Computed values

LaGaO3 (110) with a MgSiN2 (010) overlayer
functional: r2SCAN+rVV10 with HSE06 band edges
valence band offset E_v(MgSiN2) − E_v(LaGaO3): 1.80 eV
conduction band offset E_c(MgSiN2) − E_c(LaGaO3): 1.88 eV

rhombohedral BaTiO3 (11-20) with a LaGaO3 (100) overlayer
functional: r2SCAN+rVV10 with HSE06 band edges
valence band offset E_v(LaGaO3) − E_v(BaTiO3): -0.184 eV
conduction band offset E_c(LaGaO3) − E_c(BaTiO3): 1.65 eV